Computed values

TaCaK5P4 [Cc] | r2SCAN+rVV10 | ΔE_f -0.76 eV/atom
LiB6C [Amm2] | HSE06 hybrid DFT | calculated band-gap energy 2.07 eV
Ti13Mg5O30 [Cm] | r2SCAN+U | rate of change of the band gap with pressure -15.3 meV/GPa | calculated V(dE_g/dV) 2.67 eV | inverse volume compressibility 174 GPa
TaSr3NaO6 [R-3c] | HSE06 hybrid DFT | calculated band-gap energy 5.47 eV
strontium bismuth niobium oxide [Cmc21] | r2SCAN shifted to the HSE06 gap | real part of the refractive index for E ∥ a at 589 nm 2.34 | refractive index at 589 nm for light polarized along b 2.35 | refractive index at 589 nm for light polarized along c 2.33
Pd3YO6 [Cmmm] | r2SCAN meta-GGA | Pd–O nearest-neighbor distance 1.97 Å | Y–O nearest-neighbor distance 2.29 Å
Zn5Ag3Sr2 [P-4m2] | r2SCAN meta-GGA | spectral width of the hyperbolic regime 0.00 eV | ⟨ε_2^inter⟩ (800–2500 nm) 47
Ag2SrSiSe2S2 [C2] | r2SCAN meta-GGA | electron effective mass along the c axis 0.18 mₑ | conduction-band effective mass along the bc-plane normal 0.28 mₑ | electron effective mass m_e* along the b direction 0.42 mₑ
C16H6O10Ti2 [I4122] | r2SCAN+rVV10 | incompressibility 40 GPa
Ag2MgLa3 [P4/mmm] | r2SCAN meta-GGA | shear modulus 18.0 GPa | modulus of elasticity in tension 47.7 GPa | lateral contraction ratio ν 0.33 | calculated density 6.27 g/cm³ | inverse volume compressibility 45.9 GPa | A_U 1.2
ScTm3Na4Te8 [R-3m] | HSE06 hybrid DFT (remark: 4f levels left out) | calculated electronic band gap E_g with SOC included 1.38 eV
AlCuFe2 [I4/mmm] | r2SCAN meta-GGA | interband ε_2 at 0.5 eV 37 | interband ε_2 at 0.75 eV 29 | interband ε_2 at 1 eV 27 | interband ε_2 at 1.25 eV 24 | interband ε_2 at 1.5 eV 20 | interband ε_2 at 2 eV 15
PbCdSe2O6 [R-3] | r2SCAN meta-GGA | calculated direct band gap with SOC 3.13 eV
Sn6Ir4Sr [I-42m] | r2SCAN meta-GGA | calculated band-gap energy 0.00 eV
barium digermanate [Cmce] | r2SCAN shifted to the HSE06 gap | absorption threshold for vertical transitions at α = 1 μm⁻¹ 4.21 eV | calculated absorption onset relative to the band gap 0.29 eV | absorption threshold for vertical transitions at α = 10 μm⁻¹ 5.90 eV | direct absorption coefficient at 589 nm 0.00 per μm | ideal PCE at 0.5 μm absorber thickness (direct transitions only) 0.0 %
PuK2RbBr6 [P21/c] | r2SCAN+U | modulus of the Pu atomic spin moment with SO coupling 4.64 Bohr magnetons | total spin moment (SOC included) 4.86 μB per formula unit
YSm2K3Se6 [C2/m] | r2SCAN+rVV10 | m*_DOS (electrons) 1.4 mₑ | effective DOS N_c (T = 300 K) 4e+19 cm⁻³ | gap to the next-higher conduction band 0.37 eV | effective mass of a hole (m*_h) 0.72 mₑ | hole DOS effective mass 1.4 mₑ | effective valence band density of states (300 K) 4e+19 cm⁻³
alpha-germanium(II) sulfide | HSE06 hybrid DFT | calculated band-gap energy 1.69 eV [expt.: band gap 1.65 eV]
C14H20CaO2 [Fdd2] | r2SCAN+rVV10 | calculated E_g^dir 4.21 eV
Bi3La2Sr4O2 [I4/mmm] | r2SCAN+rVV10 | reflectance at 450 nm 35 % | reflectance at 550 nm 36 % | reflectance at 633 nm 31 % | reflectance at 650 nm 31 %
CuPdTi [Pnma] | r2SCAN meta-GGA | 3d-projected local density of states at the Fermi level per eV per titanium atom 0.82 | 4d-projected local density of states at the Fermi level per eV per palladium atom 0.087 | 3d-projected local density of states at the Fermi level per eV per copper atom 0.071
Sn2Pd3Ca [P6/mmm] | r2SCAN meta-GGA | Pd–Sn nearest-neighbor distance 2.69 Å | Ca–Sn nearest-neighbor distance 3.38 Å
La2Au4GeSi3 [P-4m2] | r2SCAN meta-GGA | electron occupation of the 5d subshell per lanthanum atom 2.2 | lanthanum 5d band centre (filled states only, Fermi level at zero) -2.85 eV | electron occupation of the 4f subshell per lanthanum atom 0.2 | lanthanum 4f band centre (filled states only, Fermi level at zero) -2.03 eV | electron occupation of the 5d subshell per gold atom 9.5 | gold 5d band centre (filled states only, Fermi level at zero) -5.65 eV
Sc4BiSbN [Cmcm] | r2SCAN meta-GGA | avg. Bader charge (Sc) 1.47 e | avg. Bader charge (Bi) -1.86 e | avg. Bader charge (Sb) -2.00 e | avg. Bader charge (N) -2.02 e